Calculated properties

Q: What does DFT-PBEsol give for trigonal SrSnP2O8 (P-3)?
A: The ρ is 4.306 g/cc, the avg. NN distance rNN is 1.689 Å, the a is 4.867 Å, the unit-cell parameter c is 7.449 Å and the average of the 6 shortest interatomic distances from the Sn site is 2.038 Å.
Experiment gives SrSnP2O8 (C2/c) a density of 4.146 g/cm³ (single crystal, 298 K, X-ray density, single-crystal X-ray diffraction).

Q: What does DFT-r2SCAN give for hexagonal LaCu2Al (P63/mmc)?
A: The ρ is 6.120 g/cc, the avg. NN distance rNN is 2.619 Å, the a is 4.258 Å, the unit-cell parameter c is 10.12 Å and the average of the 14 shortest interatomic distances from the La site is 3.319 Å.

Task: estimate the DFT-r2SCAN result for tetragonal perovskite strontium zirconate.
Answer: ρ 5.412 g/cc, avg. NN distance rNN 2.196 Å, a 5.771 Å, unit-cell parameter c 8.358 Å and average distance between Zr and its 6 nearest neighbours 2.093 Å
In the lab, it shows a density of 5.3 g/cm³ (tetragonal perovskite, 1173 K, theoretical density) and a = 5.85, c = 8.295 Å (tetragonal, high-temperature form, above 900 C).

Task: estimate the DFT-r2SCAN result for rhombohedral BePb3S2Te2 (R3m).
Answer: ρ 5.896 g/cc, avg. NN distance rNN 2.634 Å, a 4.151 Å, unit-cell parameter c 53.78 Å and average of the 4 shortest interatomic distances from the Pb site 3.005 Å